With r²SCAN, we obtain for tetragonal FeCoNi2 intermetallic (I4/mmm) (+2.4% biaxial strain in the (001) plane, other dimensions held) a DOS near EF (about ±0.2 eV) of 0.626 states/eV per atom, an average electron speed at the Fermi level of 4.087 10⁵ m/s, a spin polarization near EF of -55.23 %, a highest spin moment of any atom of 3.044 Bohr magnetons, an energy difference ΔE with respect to the unstrained lattice of 16.54 meV/atom and an avg. in-plane stress (+ = tension) of 9.681 GPa. With LDA, we obtain for NbWRuCu5 (Pmm2) (remark: doubtful: the average over energy may be far from the value at the Fermi level itself, and can even change the other way) a DOS near EF (about ±0.2 eV) of 1.034 states/eV per atom. With r2SCAN+rVV10, we obtain for YSc2Ga2N5 (I4/mmm) (on the lattice of YSc2In2N5) a DOS near EF (about ±0.2 eV) of 0.028 states/eV per atom. Calculations on trigonal Ti3SSe3Te2 (P3m1) (on the lattice of Zr3SSe3Te2) with rev-vdW-DF2 yield a DOS near EF (about ±0.2 eV) of 0.508 states/eV per atom. Calculations on cubic HfPd7 intermetallic (Fm-3m) (at 1.5 GPa) with r²SCAN yield a DOS near EF (about ±0.2 eV) of 0.802 states/eV per atom. Calculations on tetragonal strontium copper selenide SrCuSe2 (P4/mmm) with r²SCAN yield a DOS near EF (about ±0.2 eV) of 0.288 states/eV per atom and an average electron speed at the Fermi level of 7.319 10⁵ m/s. With rMS-RPBEl, we obtain for orthorhombic HfTa4 intermetallic (Fmmm) a DOS near EF (about ±0.2 eV) of 1.459 states/eV per atom. With optB88-vdW, we obtain for Cu2Sb-type manganese aluminum germanide (P4/nmm) (+0.5% uniaxial strain along [100]) a DOS near EF (about ±0.2 eV) of 0.549 states/eV per atom, a spin polarization near EF of -53.75 % and a highest spin moment of any atom of 1.738 Bohr magnetons. When unstrained MnAlGe (Cu2Sb type, P4/nmm) is measured, the ordered moment is 1.7 μB (for Mn, M(I) site). Calculations on NiPtPd4Au2 (I4/mmm) with r²SCAN yield a DOS near EF (about ±0.2 eV) of 0.916 states/eV per atom, a spin polarization near EF of -42.79 % and a highest spin moment of any atom of 1.127 Bohr magnetons. With PBEsol, we obtain for monoclinic lanthanum zinc silicide LaZnSi2 (P21/m) (-0.75% uniaxial strain along [100]) a DOS near EF (about ±0.2 eV) of 0.362 states/eV per atom, an energy difference ΔE with respect to the unstrained lattice of 0.327 meV/atom and an applied uniaxial stress (σ > 0 for tension) of -0.716 GPa. With PBEsol, we obtain for trigonal Pt2Ni3Pb4 intermetallic (P3m1) (-2.25% biaxial strain in the (0001) plane, other dimensions held) a DOS near EF (about ±0.2 eV) of 0.498 states/eV per atom, an energy difference ΔE with respect to the unstrained lattice of 16.92 meV/atom and an avg. in-plane stress (+ = tension) of -6.906 GPa. With r²SCAN, we obtain for monoclinic Co3PtAl2 intermetallic (Cm) a DOS near EF (about ±0.2 eV) of 0.587 states/eV per atom, a spin polarization near EF of -41.94 % and a highest spin moment of any atom of 1.697 Bohr magnetons. With LAK, we obtain for Al5N3PAs (R3m) a DOS near EF (about ±0.2 eV) of 0.081 states/eV per atom. Calculations on tetragonal TaPd2Cu intermetallic (P4/mmm) with M06-SX yield a DOS near EF (about ±0.2 eV) of 0.312 states/eV per atom and an average electron speed at the Fermi level of 9.022 10⁵ m/s. With LAK, we obtain for tetragonal VMnFe intermetallic (P4/nmm) (remark: doubtful) a DOS near EF (about ±0.2 eV) of 0.444 states/eV per atom, a spin polarization near EF of 15.10 % and a highest spin moment of any atom of 3.831 Bohr magnetons. With r²SCAN, we obtain for tetragonal Ti4CoCu3 intermetallic (I4mm) (-0.8% biaxial strain in the (001) plane) a DOS near EF (about ±0.2 eV) of 0.759 states/eV per atom, an energy difference ΔE with respect to the unstrained lattice of 0.771 meV/atom and an avg. in-plane stress (+ = tension) of -1.200 GPa. Calculations on theta-CuAl2 (-1.2% biaxial strain in the (100) plane) with r2SCAN+D3(BJ) yield a DOS near EF (about ±0.2 eV) of 0.303 states/eV per atom, an energy difference ΔE with respect to the unstrained lattice of 3.033 meV/atom and an avg. in-plane stress (+ = tension) of -3.007 GPa. With MS-B86bl, we obtain for tetragonal Hf4RuRh intermetallic (P4/mmm) a DOS near EF (about ±0.2 eV) of 0.730 states/eV per atom. With LDA, we obtain for MgCo2BiO6 (R3) (at 16 GPa) a DOS near EF (about ±0.2 eV) of 0.373 states/eV per atom. Calculations on hexagonal CoNiMn2 intermetallic (P-6m2) with r²SCAN (remark: doubtful: two programs disagree under PBEsol) yield a DOS near EF (about ±0.2 eV) of 1.378 states/eV per atom. With HSE06, we obtain for WCo2Zn (P4/mmm) (-1.6% biaxial strain in the (001) plane) a DOS near EF (about ±0.2 eV) of 0.426 states/eV per atom and an average electron speed at the Fermi level of 6.570 10⁵ m/s. With LDA, we obtain for tetragonal NpAsS (P4/nmm) (+1.5% biaxial strain in the (001) plane, other dimensions held) a DOS near EF (about ±0.2 eV) of 1.998 states/eV per atom, a spin polarization near EF of 86.94 % and a highest spin moment of any atom of 3.257 Bohr magnetons. Calculations on hexagonal AgZrPd2 intermetallic (P63/mmc) with LDA yield a DOS near EF (about ±0.2 eV) of 0.477 states/eV per atom. Calculations on Ti3Cu (Pm-3m) (+1% biaxial strain in the (110) plane, other dimensions held) with PBEsol yield a DOS near EF (about ±0.2 eV) of 1.705 states/eV per atom, an average electron speed at the Fermi level of 1.603 10⁵ m/s and an energy difference ΔE with respect to the unstrained lattice of 2.127 meV/atom. Calculations on orthorhombic Hf2Ti2In intermetallic (Pmmm) with HLE17 yield a DOS near EF (about ±0.2 eV) of 1.360 states/eV per atom. Calculations on tetragonal Sc5Pt4Sn intermetallic (P4/mmm) (+2.4% uniaxial strain along [100], other dimensions held) with MVS yield a DOS near EF (about ±0.2 eV) of 0.593 states/eV per atom. Calculations on trigonal Y2Ag4In3 intermetallic (P-3m1) with r2SCAN-L yield a DOS near EF (about ±0.2 eV) of 0.326 states/eV per atom. With r²SCAN, we obtain for orthorhombic Sn2Te2Se (Cmc21) (-2.25% uniaxial strain along [100], other dimensions held) a DOS near EF (about ±0.2 eV) of 0.435 states/eV per atom. Calculations on rock-salt GaP (Fm-3m) with HSE06 yield a DOS near EF (about ±0.2 eV) of 0.466 states/eV per atom and an average electron speed at the Fermi level of 8.664 10⁵ m/s. With optB86b-vdW, we obtain for monoclinic Zr4AsSe5 (C2/m) (+2.4% biaxial strain in the (001) plane) a DOS near EF (about ±0.2 eV) of 0.446 states/eV per atom. With r²SCAN, we obtain for a sheet of WReSeS3 (+2% uniaxial strain along a shortest lattice vector) a DOS near EF (about ±0.2 eV) of 0.545 states/eV per atom, an energy difference ΔE with respect to the unstrained lattice of 1.980 meV/atom and a uniaxial stress (tension positive) of 0.738 N/m. With PBEsol, we obtain for hexagonal Mg4IrPtAl2 intermetallic (P-6m2) (-1% biaxial strain in the (0001) plane) a DOS near EF (about ±0.2 eV) of 0.404 states/eV per atom, an energy difference ΔE with respect to the unstrained lattice of 2.618 meV/atom and an avg. in-plane stress (+ = tension) of -2.562 GPa.